Q: What does r2SCAN+rVV10 give for NiPt3Si4 (P2_1/m) (remark: doubtful: it includes the strain energy of another functional's geometry)?
A: The enthalpy of formation is -0.6 eV per atom.